According to GGA-PBEsol, Ge2HfSi3N8 (space group Pm) has a density of 5.112 g/cm³, a mean distance to the nearest neighbour of 1.786 Å, a lattice constant a of 7.839 Å, a lattice constant b of 3.056 Å, a lattice constant c of 7.840 Å and a β of the conventional cell of 115.9 °.

At the GGA-PBEsol level, CuCo (space group P4/mmm) shows a density of 9.252 g/cm³, a mean distance to the nearest neighbour of 2.436 Å, a mean distance from Cu to its 12 nearest neighbours of 2.498 Å and a mean distance from Co to its 12 nearest neighbours of 2.498 Å.

According to GGA-PBE, TiZnO3 (space group C2/m) has a density of 4.584 g/cm³, a mean distance to the nearest neighbour of 1.941 Å, a lattice constant a of 12.17 Å, a lattice constant b of 3.046 Å, a lattice constant c of 6.555 Å and a β of the conventional cell of 105.9 °. Experimentally, TiZnO3 (R-3) has a density of 5.12 g/cm³ (298 K).

According to GGA-PBE, WMnCo2P2 (space group Pmn2_1) has a density of 9.809 g/cm³, a mean distance to the nearest neighbour of 2.292 Å, a lattice constant a of 3.562 Å, a lattice constant b of 5.897 Å, a lattice constant c of 6.747 Å and a mean distance from W to its 15 nearest neighbours of 2.746 Å.